DFT results

* Ta₀.₅Mo₀.₅ (Im3̄m), random mixed crystal: r²SCAN ΔH_f -0.12 eV/atom
* Rb2Cd(SeO3)2 (R-3m), N on O's site: r2SCAN with HSE06 band edges N_unpaired (q = +1) 0.00, N_unpaired (q = 0) 1, N_unpaired (q = -1) 0.00
* CaZnO2 (Pna21), interstitial O: r2SCAN with HSE06 band edges N_unpaired (q = 0) 0.00, N_unpaired (q = -1) 1, N_unpaired (q = -2) 0.00
* niobium trisulfide (NbS₃) (P2₁/c), Cl(S) center, reduced coordinates (0.13, 0.07, 0.92), position 4e: r2SCAN+rVV10 with HSE06 band edges donor level (+1/0) above E_v 0.39 eV, donor level (+1/0) below E_c 0.71 eV, acceptor level (0/−1) above E_v 0.67 eV, acceptor level (0/−1) below E_c 0.43 eV
* barium orthothiophosphate (Ba₃P₂S₈) (P3̄m1), (101̄0) face, outermost layer a half layer of Ba, subsurface 2 S, from the bulk band edges: r2SCAN+rVV10 ionization potential 5.21 eV
* K2 Pd3 S4(001) surface (Fddd), outermost layer K, subsurface 2 S, from the bulk band edges: r²SCAN ionization potential 3.98 eV
* Te₀.₆₂₇S₀.₃₇₃ (P3₁21), random mixed crystal: HSE06 computed band-gap energy 1.28 eV
* Cu₂ZnSn₀.₇₅Ge₀.₂₅S₄ (I4̄), random mixed crystal: HSE06 computed band-gap energy 1.43 eV
* Al1 Ge1 La1 Zn2(001) surface (P4/nmm), outermost layer a half layer of La, subsurface Ge: r²SCAN E_vac − E_F 2.73 eV
* Bi1 Sb3 Te6 (R3̄m), V(Sb)⁰ center, Sb-rich growth conditions: r2SCAN+rVV10 formation energy 0.74 eV
* B6As (R-3m), (0001) surface, ending in 3 B over As: r²SCAN B surface-atom displacement along the outward normal, referenced to the slab center -0.19 Å
* Fe0.5V0.5Pd3 (Pm-3m), random alloy: r²SCAN ΔH_f -0.22 eV/atom
* zinc blende beryllium telluride, Liᵢ center, at the allowed chemical potentials that minimize its formation energy: r2SCAN with HSE06 band edges formation energy (E_F = E_g/2) 1.31 eV
* Mg1 Se3 Zn2 (Cc), V(Mg) center, at the allowed chemical potentials that minimize its formation energy: r2SCAN with HSE06 band edges formation energy (E_F = E_g/2) 1.33 eV
* N2 Si1 Sr1 (P2₁/c), N(Si) center, at the allowed chemical potentials that minimize its formation energy: r2SCAN with HSE06 band edges formation energy in the +1 charge state with the Fermi level at the valence band maximum 5.67 eV
* zinc-blende GeSi (F-43m), H on Ge's site: r2SCAN with HSE06 band edges no-phonon line energy for electron trapping by the defect in charge state 0 0.57 eV, Franck–Condon relaxation energy on electron trapping by the 0 charge state 0.34 eV, mean phonon energy ħω for electron capture at q = 0 27 meV, HR factor S, lower limit (e⁻ capture, charge state 0) 12.3, classical nonradiative multiphonon (NMP) barrier for electron capture in charge state 0 0.04 eV
* LaRu4P12 (Im-3): r²SCAN V/N 15.5 Å^3/atom
* MgCdSn2P4 (I-4), (001) surface, ending in half a plane of P over MgSn, from the bulk band edges: r2SCAN+rVV10 CBM depth below vacuum 4.22 eV
* hexagonal La2O3 (P-3m1), Al on La's site next to a vacancy of La: r²SCAN (remark: the host may rearrange around Al_La–v_La(-1); Al_La–v_La can rearrange into a lower defect; the host may rearrange around v_La(-1)) binding energy of the complex (isolated defects minus complex) for Al(La)⁰ + V(La)⁻¹ -> (Al(La)–V(La))⁻¹ 0.49 eV
* Mg1 O6 Te1 W1 (R3): r2SCAN+rVV10 vacuum level shift ΔE_vac across the layer 3.94 eV, layer thickness z_max − z_min from atomic coordinates 2.95 Å, relaxation strain of the exfoliated layer 1.2 %, interlayer spacing in the crystal 5.38 Å, min. interlayer contact length 2.81 Å
* Al8 Mn4 Pr1(101) surface (I4/mmm), outermost layer PrMn₂Al₂, subsurface Al and, on the other side, outermost layer Al, subsurface Al and Mn₂Al₂: r²SCAN surface energy γ̄ (mean of top and bottom surfaces) 1.54 J m-2, mean tensile surface stress averaged over in-plane directions 0.3 N/m
* CuCrSe2 (R3m), (10-14) surface, ending in Se over CrSe and, on the other side, ending in Cu over CrSe: r²SCAN surface energy γ̄ (mean of top and bottom surfaces) 0.51 J m-2, mean tensile surface stress averaged over in-plane directions 0.5 N/m
* Ba3 O9 Sc2 W1(101̄0) surface (P3̄m1), outermost layer a half layer of O, subsurface BaSc, from the bulk band edges: r²SCAN CBM depth below vacuum 3.40 eV
* In1 Rh2 Y2(001) surface (Immm), outermost layer Y, subsurface Rh₂In: r²SCAN isotropic surface stress f (tensile positive) 2.0 N/m
* Li8 Nb2 O9 (P1̄), Oᵢ center, at the allowed chemical potentials that minimize its formation energy: r2SCAN with HSE06 band edges formation energy in the +2 charge state with the Fermi level at the valence band maximum -0.21 eV, formation energy in the +1 charge state with the Fermi level at the valence band maximum 0.85 eV, formation energy in the 0 charge state with the Fermi level at the valence band maximum 2.15 eV, formation energy in the -1 charge state with the Fermi level at the valence band maximum 3.81 eV, formation energy in the -2 charge state with the Fermi level at the valence band maximum 6.28 eV
* Br1 Mo1 Nd1 O4 (P1̄), Se(Br) center, Wyckoff site 2i, x = 0.24, y = 0.03, z = 0.48: r2SCAN with HSE06 band edges N_unpaired (q = +2) 1, N_unpaired (q = +1) 0.00, N_unpaired (q = 0) 1, N_unpaired (q = -1) 0.00
* Bi12SiO20 (I23), (110) surface, ending in Bi over 3 O: r²SCAN occupied surface-state energy relative to the VBM 0.11 eV, isotropic surface stress f (tensile positive) 0.1 N/m
* Ni2 O8 P2 Sr1(011̄) surface (P1̄), outermost layer O, subsurface O and O, from the bulk band edges: r2SCAN+U CBM depth below vacuum 3.33 eV
* Cs1 Nd1 O2(0001) surface (P6₃/mmc), outermost layer a half layer of Cs, subsurface O: r²SCAN surface energy per unit area 0.38 J m-2
* Ir2 La5(100) surface (C2/c), outermost layer La, subsurface Ir: r²SCAN La surface-atom displacement along the outward normal, referenced to the slab center -0.14 Å
* orthorhombic calcium zirconate, N(O) center, Wyckoff 8d, x = 0.2, y = 0.56, z = 0.7: HSE06 triple donor level (+3/+2) above E_v 1.72 eV, triple donor level (+3/+2) below E_c 3.94 eV, acceptor level (0/−1) above E_v 2.18 eV, acceptor level (0/−1) below E_c 3.48 eV
* CaLa2MoO6 (P21/c), (010) surface, ending in O over O and LaO: r2SCAN+U isotropic surface stress f (tensile positive) 0.4 N/m